According to HSE06@PBE, the (100) surface of InGaS2 in Pmn21 (5.7 Å film) has a calculated smallest direct gap of 1.592 eV.
At the GGA-PBE level, the (11-20) surface of CuPt-ordered InGaSb2 in R3m (4.5 Å film) shows an ionization potential of 4.8 eV.
At the GGA-PBE level, CoTi(110) in Pm-3m (6.2 Å thick layer) (remark: doubtful) shows a density of states within about 0.2 eV of the Fermi level of 0.782 states/eV per atom.
At the GGA-PBE level, Ba2AgSb in Fm-3m shows a volume of 36 Å³/atom.
According to r²SCAN, a 2D form of PtS2 in P-3m1 (1-layer) has an electron effective mass of 0.40 m_e.
According to GGA-PBEsol, PrYH6 in P4/mmm (remark: doubtful) has a density of states within about 0.4 eV of the Fermi level of 0.629 states/eV per atom and a spin polarisation near the Fermi level of 96.33 %.
At the PET-OMat-S (machine-learned potential) level, W at the Hf position in HfZrC in Pmn21 (sublattice concentration 1/8) shows a substitution energy of 0.7 eV.
According to GGA-PBEsol, Ge at the In position (site 2 of 3) in a sheet of In5GaS6 (sublattice concentration 1/15) (remark: doubtful) has a substitution energy of 1.5 eV.
According to GGA-PBEsol, chalcopyrite CdGeAs2 has a volume of 25 Å³/atom.
At the PET-OMat-S (machine-learned potential) level, anduoite (RuAs2) shows a formation energy of -0.4 eV/atom.
At the PBE+D3(BJ) level, a 2D form of GeAsSe in Pnna (2-layer-thick film) shows an electron effective mass of 0.48 m_e.
According to GGA-PBE, In2SeS in Pmn21 has a bulk modulus of 18 GPa.
Experimentally, Ge (Fd-3m) has a longitudinal speed of sound of 5.18 km/s (293 K), a transverse speed of sound of 3.26 km/s and a Debye temperature of 374 K (pure). At the GGA-PBE level, diamond-cubic Ge in Fd-3m (remark: doubtful) shows a longitudinal speed of sound in a polycrystal of 4.698 km/s, a transverse speed of sound in a polycrystal of 2.776 km/s and an elastic Debye temperature of 318.1 K.
According to PET-MAD-S 1.6 (machine-learned potential), Ga5P4Sb in Imm2 has a volume of 22 Å³/atom.
According to MACE-MPA-0 (machine-learned potential), Pb5SeTe4 in R-3m (remark: without LO-TO splitting) has a highest zone-center phonon of 151 cm-1.
At the PET-OMAD-S (machine-learned potential) level, PbSnTe2(110) in P4/mmm (16.2 Å thick layer) shows a surface energy of 0.2 J/m2.
At the r2SCAN+rVV10 level, marcasite-type NiSb2(010) (6.3 Å thick layer) shows a work function of 4.5 eV.
According to DFT-LDA, a 2D form of Bi2Pd in I4/mmm (4-layer-thick film) has a density of states within about 0.2 eV of the Fermi level of 0.413 states/eV per atom.
According to PET-OMat-S (machine-learned potential), Ag3Au3In2 in Pmm2 (remark: doubtful: it relaxed to a cell whose proportions differ from the given one's by over 8%) has a bulk modulus of 79 GPa.
According to GGA-PBEsol, the (11-20) surface of RhCo in P-6m2 (7.8 Å film) has a mean distance to the nearest neighbour of 2.451 Å, a distance between the film's outermost nuclei of 6.534 Å and a shortest distance between two atoms of 2.382 Å.
According to PBE+D3(BJ), N at the Se position in WSSe in P-6m2 (sublattice concentration 1/8) (remark: doubtful) has a net spin moment of the cell of 0.118 μB and a largest spin moment on one atom of 0.018 μB.
According to MS2, Ba2HfO4(001) in I4/mmm (20.4 Å thick layer) (remark: doubtful: it includes the strain energy of another functional's geometry) has a surface energy of 0.6 J/m2.
According to LAK, a neutral W antisite on the Zr site in ZrW2 in I41/amd (24-atom supercell at -2.4% equibiaxial strain parallel to (001), W-rich growth conditions) (remark: doubtful: it includes the strain energy of another functional's geometry) has a formation energy of 1.1 eV.
At the GGA-PBEsol level, In4AlP2As3 in I-4m2 shows a volume of 26 Å³/atom.